Calculated properties

monoclinic AlB7N8 (space group Cm), under an applied pressure of 1 GPa by vdW-DF-C09 (remark: doubtful) -> hole conductivity effective mass (directional harmonic mean) 1.069 m0
cubic indium trifluoride (space group Pm-3m) by PBEsol (remark: doubtful) -> hole conductivity effective mass (directional harmonic mean) 3.066 m0
rhombohedral SrAl2TiO6 (space group R32) by PBE -> hole conductivity effective mass (directional harmonic mean) 1.376 m0
Y3TlZnP4 (space group P-43m) by BLYP -> hole conductivity effective mass (directional harmonic mean) 0.873 m0